First-principles data

Compound & Space group & Case & Method & Remark & Result \\
\hline
amorphous InGaZnO4 generated with a cooling rate of 3 K/ps & - & Ga atom (bonded to 5 O; 2.96 Å from the defect) at an O vacancy (charge +2; the missing O was bonded to 3 In; nearest metals In at 1.9 Å, In at 2.3 Å, In at 2.3 Å, Ga at 3.0 Å and Ga at 3.5 Å) & DFT-r2SCAN & such values missed their lab check; a learned potential made the glass & NQCC C_Q for Ga-71 10.5 MHz; asymmetry ηQ of the quadrupole coupling tensor 0.63 \\
stack of SiO2 on Si3N4 & - & at interface 1 & DFT-r2SCAN & one small model of the interface; the same calculation in HSE06 missed its lab check & VB offset (positive when the VBM of a-Si3N4 lies above that of a-SiO2) 2.19 eV; height of the amorphous SiO2 conduction band edge above that of amorphous Si3N4 0.62 eV \\
neutral Si–O bond hydrolysis in Si(OH)3–OSiH3 (SiO2 cluster model) in water & - & alternative associative route rather than the lowest found, in neat water with 3 additional explicit waters & ωB97M-V/SMD//B3LYP-D4 & this method missed its lab check & activation free energy at 25 °C (largest rise from the reactants or any earlier minimum) 85.5 kJ/mol \\
an O vacancy in amorphous In-Ga-Zn oxide (In:Ga:Zn = 10:1:1) & - & 177-atom sample no. 6, Fermi level at the conduction band minimum, against ½O2 & DFT-r2SCAN & a learned potential made the glass; not checked against measurements; corrected for the glass's own relaxation & E_f at the most stable site (q = +2) 0.99 eV \\
amorphous In-Ga-Zn oxide (In:Ga:Zn = 1:3:2) & - & O atom (bonded to 3 Ga; 1.94 Å from the defect) at interstitial H (charge -1; as a hydroxyl; nearest metals Ga at 2.3 Å, Zn at 2.5 Å, Ga at 2.8 Å, Zn at 2.8 Å and Ga at 2.9 Å) & LAK on r2SCAN geometries & such values missed their lab check; a learned potential made the glass; metals trap two of the electrons, and in HSE06 such forms are almost never as stable as charge +1; the sign means little, as η is near 1 & electric quadrupole coupling constant C_Q of the O-17 nucleus 3.94 MHz \\
pseudomorphic Ir overlayer on Cu(111) & - & - & r2SCAN+rVV10 in VASP & this method missed its lab check on wetting & −E_ads per atom for the first monolayer, relative to free atoms (positive = bound) 7.03 eV; energy change per atom on swapping the first monolayer with the substrate's outermost layer 0.09 eV \\
gaseous SnMe3(dmp) & - & name: (3-dimethylaminopropyl)trimethyltin & PBE0-D3(BJ)//ωB97X-D3(BJ) & not checked against measurements & vertical ionization potential 7.84 eV; adiabatic IP (cation undergoes rearrangement) 7.01 eV \\
Cs–W pair (neutral atoms, isolated) & - & classical trajectories on the repulsive branch of the lowest potential curve found, at the stated c.m. energy & scalar-relativistic ωB97M-V & not checked against measurements & cross section for momentum transfer at an energy of 100 eV 5.93 Å²; cross section for momentum transfer at an energy of 300 eV 3.82 Å²; cross section for momentum transfer at an energy of 1000 eV 2.17 Å²; cross section for momentum transfer at an energy of 3000 eV 1.22 Å² \\
Bi_Ta substitutional defect in amorphous TaN & - & mean across local environments, one per site & RPBE on r2SCAN geometries & not checked against measurements; a learned potential made the glass & formation energy of the substitutional atom, bulk Bi and Ta references 4.48 eV \\
β-Si3N4 & P63/m & interstitial Rh, net spin 1 μB at charge 0 and 0 μB at charge -1 & DD-r2SCAN & - & acceptor ionization energy (0/-) 4.67 eV; (0/-) acceptor level below the conduction band 2.28 eV \\
aniline adsorbed on Si(100)-(2×1), with one F on each dimer atom & - & molecular adsorption, coverage 0.85 nm⁻² & r2SCAN+rVV10 & not checked against measurements & E_ads (negative for stable adsorption) -0.55 eV \\
reactant-side complex (gas-phase ligand exchange, HfCl4 + Zn(C2H5)2 → Hf(C2H5)Cl3 + Zn(C2H5)Cl) & - & spin multiplicity 1 & ωB97X-D3(BJ) & - & ΔS(298 K, 1 bar) relative to separated reactants -171.2 J/(mol K); r_Cl–Zn (extra reactant–reactant bond) 2.78 Å; Mayer bond order of the additional Cl–Zn bond between the two reactants 0.15; Hirshfeld group charge Q of the atoms originating from the first reactant -0.12 e \\